Calculated properties

Crystal & Space group & Case & Functional & Remark & Result \\
\hline
OsAl & Pm-3m & free-standing 0.85 nm thick (110) film, 4 atomic layers, 300 K, current along [1-10] & r2SCAN meta-GGA & not checked against measurements & ballistic conductance per unit width at E − E$_{F}$ = -0.2 eV 11.0 G₀/nm; ballistic conductance per unit width at E − E$_{F}$ = -0.1 eV 11.1 G₀/nm; ballistic conductance per unit width at E − E$_{F}$ = +0.1 eV 10.6 G₀/nm; ballistic conductance per unit width at E − E$_{F}$ = +0.2 eV 9.89 G₀/nm \\
the aqueous equilibrium [Ru(C5H7O2)(H2O)4]⁺ ⇌ [Ru(C5H7O2)(OH)(H2O)3] + H⁺ & - & ligand, in any protonation state: acetylacetonate & PBE0-D3(BJ)/SMD//B3LYP-D4 with 12 explicit outer waters & the same calculation in ωB97M-V/SMD missed its lab check; the method's mean absolute error on like measurements is 2.2 log units & −log₁₀ K$_{a}$ (T = 25 °C) 7.8 \\
elemental ruthenium & P6$_{3}$/mmc & Al_Ru + N_i defect complex, 96-site supercell & r2SCAN meta-GGA & - & Al–N distance in the lowest-energy configuration found 1.99 Å \\
near-interface Si_C centre for SiO$_{2}$ on the polar faces of 4H-SiC, interface model 3 & - & 0.5 Å into the 4H-SiC from interface 2, the C face, (000-1), of 4H-SiC against SiO2, at a site bonded to 4 Si, Fermi level at the VBM of 4H-SiC, against Si and graphite & HISS & one site in one model; includes a wider rearrangement of the stack; not converged with the cell's size; not checked against measurements & formation energy for a defect charge of +1 2.59 eV; formation energy for a defect charge of 0 3.39 eV \\
hafnium(IV) silicate & I4$_{1}$/amd & substitutional Ti impurity at the Hf site next to a substitutional Y impurity at the Hf site, charge 0, spin 1/2, about C1 symmetry, nucleus: Ti with 8 O at 1.96 to 2.57 Å, part of the defect, 2.18 Å from the atom with the most spin & HSE06 hybrid DFT & transition-metal guests' couplings missed their lab check & smallest-magnitude principal value of the ⁴⁷Ti hyperfine tensor 3.82 MHz; intermediate-magnitude principal value of the ⁴⁷Ti hyperfine tensor 4.00 MHz; largest-magnitude principal value of the ⁴⁷Ti hyperfine tensor 4.42 MHz; core spin-polarisation contribution to the ⁴⁷Ti Fermi contact term -1.14 MHz \\
zinc-blende Si$_{0.5}$Ge$_{0.5}$ & F$\bar{4}$3m & substitutional Cu impurity at the Si site, an ordered alloy, net spin 1 μB at charge -2 and 0 μB at charge -3 & HSE06 hybrid DFT & such energies were too low in their lab check & Franck-Condon photoionization energy for electron release from charge -3 0.17 eV; vertical photoluminescence energy for hole capture at charge -3 0.92 eV \\
the aqueous cleavage of the Sc-O bond of ScF2(H2O)-OSc(OH)2(H2O) (a cluster model of Sc2O3) by OH⁻ & - & 3 further explicit waters, etchant at 1 mol/L, hydrolysis & ωB97M-V/SMD//B3LYP-D4 & this method missed its lab check; the metal has fewer neighbors than in many solids, so may react far more easily than its film; the metal may hold too few waters; ωB97M-V's barriers on metals are below measured ones; forms with a further bridge, which can be much lower, were left out & effective activation Gibbs energy at 25 °C (maximum rise above the lowest preceding minimum, reactants included) 38.6 kJ mol⁻¹; log10 of the reaction rate per bond in 1/s from the Eyring equation at 25 °C with 1 M etchant 6.0 \\
free-standing (001) slab of monoclinic (P21/c) ZrO$_{2}$ with 6 cation layers & - & 2×1 cell, bare, doped with 1 Sr for Zr and 1 O vacancy per 54 Å² cell, dopants in the middle layers & r2SCAN+rVV10 & not checked against measurements; the doped film is only metastable; the k-mesh can miss a band edge & IE (higher-E$_{vac}$ face) 8.12 eV; surface ionization potential on the side where the vacuum level lies lower 7.53 eV; electron affinity of the surface with the higher vacuum level 4.36 eV; lower-vacuum-level-side electron affinity 3.78 eV; calculated E$_{g}$ (counting any surface states) 3.75 eV \\
amorphous gallium zinc oxide with an atomic Ga:Zn ratio of 2:1 & - & O atom (neighbours Ga at 1.87 Å (which has 4 O), Ga at 1.94 Å (4 O), Zn at 2.06 Å (3 O), Zn at 2.07 Å (5 O); 3.0 Å from the defect) at an O vacancy (charge 0; the missing O was bonded to 2 Ga and 1 Zn; nearest metals Zn at 1.3 Å, Ga at 1.6 Å, Ga at 2.8 Å, Ga at 3.2 Å and Ga at 3.5 Å), 1 eV broadening, energy scale calibrated to ZnO's measured peak & r2SCAN with half a core hole & not checked against measurements; a learned potential made the glass; includes a lasting rearrangement of the glass & O K-edge XANES peak height (absolute cross section, peak 1 of 3) 1.24 Mb; peak absorption cross section at the oxygen K edge (2nd peak out of 3) 1.09 Mb; O K-edge XAS peak height (absolute cross section, 3rd of 3 peaks) 0.75 Mb \\
cubic cadmium(II) telluride & - & substitutional P impurity at the Te site next to an interstitial H atom, charge 0, C3v symmetry, local vibrational mode: the 2nd highest of 4, a bend or wag of H across its bond to P, 2-fold degenerate & r2SCAN meta-GGA & the structure may be metastable in r2SCAN & fractional contribution of the defect's hydrogen atom to the kinetic energy of the mode 0.92; fractional contribution of the defect's phosphorus atom to the kinetic energy of the mode 0.07 \\
amorphous gallium zinc oxide with an atomic Ga:Zn ratio of 1:2 & - & Zn atom (bonded to 4 O; 2.71 Å from the defect) at an O vacancy holding one H (charge -1; as H on metal; the missing O was bonded to 2 Ga and 1 Zn; nearest metals Zn at 1.8 Å, Ga at 1.9 Å, Ga at 2.1 Å, Zn at 2.7 Å and Ga at 3.4 Å) & LAK on r2SCAN geometries & such values missed their lab check; a learned potential made the glass; metals trap two of the electrons, and in HSE06 such forms are almost never as stable as charge +1 & zinc-67 quadrupolar coupling C_Q -17.5 MHz \\
amorphous indium gallium oxide with an atomic In:Ga ratio of 1:2 & - & Ga atom (bonded to 4 O at 1.83 to 1.88 Å) (the lower in coupling of 2 such), defect-free, quenched sample 5 & r2SCAN meta-GGA & such values missed their lab check; a learned potential made the glass & ⁷¹Ga quadrupole coupling C_Q (eQV_zz/h) -16.2 MHz; asymmetry parameter of the nuclear quadrupole interaction 0.78 \\
4H-carborundum & P6$_{3}$mc & antisite C on the Si sublattice next to a C self-interstitial, in its lowest form at each charge & r2SCAN meta-GGA & not checked against measurements & lowest diagonal component of the elastic dipole tensor in its principal axes, for charge state +1 and a Fermi level at the valence band edge (positive if it swells the crystal) -9.4 eV; intermediate principal value of the elastic dipole tensor (positive = expansive) for charge state +1, Fermi level at the VBM -7.7 eV; maximum eigenvalue of the elastic dipole tensor P$_{ij}$ for q = +1 and E$_{F}$ = E$_{VBM}$ (positive = expansive) 20.7 eV \\
the reaction SiClF* → SiF* + Cl* on Co/Si-terminated CoSi2(110) & - & - & optB88-vdW//rev-vdW-DF2 & the same calculation in rev-vdW-DF2 missed its lab check & activation barrier relative to the adsorbed reactant 0.48 eV \\
the gas-phase protolysis In(CH3O)(CH3)2 + CH3OH → In(CH3O)2(CH3) + CH4 & - & - & transition-state theory with Eckart tunneling on PW6B95-D3(BJ)//ωB97X-D3(BJ) & the same calculation in ωB97M-V missed its lab check on rates & log10 of the bimolecular rate constant in cm³/(molecule·s) at 100 °C (high-pressure limit) -22.2; log10 of the bimolecular rate constant in cm³/(molecule·s) at 200 °C (high-pressure limit) -20.7; log10 of the bimolecular rate constant in cm³/(molecule·s) at 300 °C (high-pressure limit) -19.6; log10 of the bimolecular rate constant in cm³/(molecule·s) at 400 °C (high-pressure limit) -18.8 \\
initially bare AlN(10-10), after adsorbing 13.0 Cl per nm² & - & reaction 1/2 Cl2(g) → Cl(surface), 0.93 nm² cell & rev-vdW-DF2//r2SCAN+rVV10 & not checked against measurements; a rebuilt layer, which a real surface needn't reach & mean reaction energy between zero coverage and this coverage -1.28 eV; average reaction energy from 8.6 per nm² to this coverage -0.22 eV \\
gaseous AlH(AsH3) & - & name: (arsine)hydridoaluminium & CCSD(T)//ωB97X-D3(BJ) & not checked against measurements; the neutral has a lower form; this method's vertical and adiabatic electronic energies are in an impossible order, so at least one is poor & adiabatic electron affinity (anion optimises to a rearranged structure) 2.20 eV \\
clean GaAs(110) & - & surface Ga atom (bonded to 3 As, and to O of the adsorbate; 0.5 Å below the adsorbate-free surface's top heavy atom) beside intact adsorbed H2O2, coverage 0.74 per nm² & PBEsol ΔSCF on r2SCAN+rVV10 geometries & its lab check passed, but had no case like this; its calibration, in a metal, may not carry over; at best metastable, as a reacted form is lower & Ga 2p3/2 core-level binding energy (CLBE, from the surface's pre-adsorption vacuum level, aligned to one measured peak) 1121.84 eV \\
β-gallia & C2/m & substitutional Re impurity at the Ga site, on the Ga site with 6 O neighbours at a mean 2.00 Å, net spin 1 μB at charge +3 and 2 μB at charge +2 & r2SCAN meta-GGA & from an extrapolated curve; such barriers missed their lab check, and real ones can be far lower & classical thermal barrier for electron capture from the 1D configuration-coordinate model, starting charge state +3 0.83 eV \\
Ru(EtCp)2 adsorbed on bare GaN(10-10) & - & coverage 0.55 per nm², intact & r2SCAN+rVV10 & partly dissociated, with a bond stretched by over 18% & surface distortion energy 1.37 eV; adsorbate contribution to the deformation energy 3.88 eV; interaction energy of the strained adsorbate and surface in the distortion/interaction analysis -7.25 eV; ΔE$_{c}$,nl on adsorption (nonlocal dispersion term) -0.86 eV \\
the reaction Si3H8* → SiH3SiHSiH3* + H* on Si-terminated TaSi2(10-12) precovered with 15.7 F per nm² & - & 1.53 nm² cell & rev-vdW-DF2 & this method missed its lab check on clean surfaces' barriers; the surface itself rearranges; the layer rearranges into a lower form than its reference; an adsorbed state may be short-lived; it may split as it lands; the layer has a lower arrangement that the search missed; counts from the reactant's rearranged layer; the top may be too high, as its layer is in a higher form than the reactant's; the search may have missed a lower arrangement of the layer; may include a further rebuilding of the surface & activation barrier relative to the adsorbed reactant 1.31 eV \\
clean In$_{0.5}$Ga$_{0.5}$As(110) & - & surface Ga atom (bonded to 3 As, and to C of the adsorbate; 0.7 Å below the adsorbate-free surface's top heavy atom) beside intact adsorbed CO, coverage 0.69 per nm² & r2SCAN ΔSCF on r2SCAN+rVV10 geometries & its lab check passed, but had no case like this; the alloy is an ordered stand-in & Ga 2p3/2 core-level shift with respect to the substrate line 0.25 eV; initial-state term of ΔE$_{B}$(Ga 2p3/2) relative to the substrate line 0.02 eV; final-state contribution to the Ga 2p3/2 core-level shift relative to the substrate peak 0.23 eV \\
reactant complex of the gas-phase protolysis Nb((CH3)3CN)(N(CH3)2)3 + H2O2 → Nb((CH3)3CN)(N(CH3)2)2(OOH) + HN(CH3)2 & - & singlet & ωB97X-D3(BJ) & - & Nb-N bond length (bond that breaks during the reaction) 2.03 Å; MBO(Nb–N) for the bond broken during the reaction 0.74; H-O bond length (bond that breaks during the reaction) 0.98 Å; MBO(H–O) for the bond broken during the reaction 0.93; separation of the niobium and oxygen atoms between which the reaction forms a bond 3.41 Å; Mayer bond order for the niobium–oxygen bond established in the course of the reaction 0.16 \\
NiCl$_{2}$* + H* → NiCl* + HCl* at the Si-terminated (111) facet of NiSi$_{2}$ with 7.8 H per nm² already preadsorbed & - & 1.15 nm² cell & harmonic transition-state theory on RPBE//rev-vdW-DF2 & an adsorbed state may be short-lived; the layer rearranges into a higher form than its reference, and a lower one may exist & log10 of the site-normalized backward rate constant in s⁻¹ at unit coverages, 300 °C 3.7 \\
HBr/MoSi$_{2}$(110) (tetragonal phase, Mo/Si-terminated) & - & - & rev-vdW-DF2 & - & change in zero-point energy upon adsorption 0.03 eV; q$_{ads}$ (Bader) 0.00 e; work function shift on adsorption at 1 adsorbate per 1.25 nm² -0.31 eV; ω$_{max}$ of the adsorbate (harmonic) 2261 cm^-1 \\
the aqueous cleavage of the Si-C bond of Si(OH)3-C6H5 (a cluster model of a low-k film, as made or after a plasma) by HF2⁻ & - & 3 further explicit waters, etchant at 1 mol/L, associative path & r2SCAN-D4/SMD//B3LYP-D4 & this method missed its lab check; the change with temperature is unreliable & log10 of the reaction rate per bond in 1/s from the Eyring equation at 80 °C with 1 M etchant -3.6 \\
slab model of the tetragonal ZrO$_{2}$ (112) surface (P42/nmc, free-standing, 12 cation layers) & - & indexed on a 3.6 × 3.6 × 5.2 Å cell, bare & one-shot HSE06 on r2SCAN+rVV10 orbitals and geometries & not checked against measurements; it may have no barrier to the lower form; only metastable & E$_{surf}$ (mean of both faces) 1.53 J/m^2; ΔE vs. bulk monoclinic (P21/c) 392.0 meV per cation \\
rhombohedral perovskite lanthanum aluminum oxide & - & substitutional Ni impurity at the Al site, net spin 1 μB at charge 0 and 2 μB at charge -1 & DD-r2SCAN & such barriers missed their lab check, and real ones can be far lower & classical thermal barrier for electron capture from the 1D configuration-coordinate model, starting charge state 0 1.66 eV; Marcus electron-capture barrier, q = 0 2.11 eV; Marcus barrier for hole capture in charge state -1 0.04 eV \\
reaction Ni(tmeda)Cl2* → NiCl2* + tmeda* on Al-terminated Ni2Al3(10-11) & - & tmeda: tetramethylethylenediamine & harmonic transition-state theory on r2SCAN+rVV10//rev-vdW-DF2 & the same calculation in rev-vdW-DF2 missed its lab check on barriers; may be bound too weakly, as this method favours another spin; it probably has a faster way to split; no saddle, and the path may rise further & log10 of the rate constant of the forward reaction in s⁻¹ at 200 °C 8.7; log10 of the rate constant of the forward reaction in s⁻¹ at 300 °C 9.4; log10 of the rate constant of the forward reaction in s⁻¹ at 400 °C 9.9; log10 of the site-normalized backward rate constant in s⁻¹ at unit coverages, 300 °C 7.7; log10 of the reactive sticking probability at 300 °C 0.0 \\
intermediate of the gas-phase ligand exchange Ni(Me-amd)2 + BH3 → NiH(Me-amd) + BH2N(C(CH3)(NCH3))(CH3) & - & singlet, with both the old and the new bonds; Me-amd: N,N'-dimethylacetamidinate & ωB97M-V//ωB97X-D3(BJ) & not checked against measurements; spin-contaminated & H$_{rel}$ (298 K, separated reactants as zero) -218.5 kJ mol⁻¹ \\
zinc-blende GaP & F-43m & interstitial S, in the lowest form on its migration path & HSE06 hybrid DFT & not checked against measurements & minimum principal component of the elastic dipole tensor for q = 0 (positive = expansive) 4.7 eV; median of the three elastic dipole tensor eigenvalues for the defect with charge 0 (positive when the crystal tends to expand) 6.6 eV; maximum eigenvalue of the elastic dipole tensor P$_{ij}$ for q = 0 (positive = expansive) 23.6 eV \\
dissociation step *Hf(NH)F3 → *HfF3 + *NH on the (100) facet of HfN terminated by both Hf and N & - & - & r2SCAN+rVV10//rev-vdW-DF2 & this method puts whole depositions too far uphill & ΔE of reaction with adsorbates at infinite separation 1.91 eV \\